BN in F-43m, Si on B's site, net spin 0 μB at charge +1 and 1 μB at charge 0 by HSE06 hybrid DFT (remark: one charge is never the lowest (negative U); depends on the cell's size; such values missed their lab check) -> FWHM at 0 K of the luminescence from hole capture by a centre of charge 0 0.47 eV
α-Al2O3 in R-3c, H–Ga complex (H_i–Ga_Al), net spin 1 μB at charge -2 and 0 μB at charge -3, in a metastable form at charge -3 by HISS (remark: the pair isn't bound at some charges; such values missed their lab check) -> FWHM at 0 K of the luminescence from hole capture by a centre of charge -3 0.79 eV
diamond (C), substitutional Ir (IrC), net spin 1 μB at charge 0 and 0 μB at charge -1 by HISS (remark: such values missed their lab check) -> emission linewidth at 0 K for electron capture by the 0 charge state 0.21 eV, FWHM at 0 K of the luminescence from hole capture by a centre of charge -1 0.17 eV
cubic Y2O3 in Ia-3, vacancy of Y, on the Y site with 6 O neighbours at a mean 2.28 Å, net spin 0 μB at charge -1 and 1 μB at charge -2, in a metastable form at charge -1 by DD-r²SCAN (remark: one charge is never the lowest (negative U); a lower electronic state was found; one charge would lose its carrier to a band; such values missed their lab check) -> emission linewidth at 0 K for electron capture by the -1 charge state 0.57 eV